Computed values

crystal  system  functional  remark  energy of mixing from WSSe and MoSSe as such sheets [meV/atom]
Mo2WS3Se3  sheet  Stillinger-Weber (force field)  doubtful: the cell and its end members may not have kept one structure  0.045
MoW2S3Se3  sheet  PBEsol  doubtful: the cell and its end members may not have kept one structure  -1.945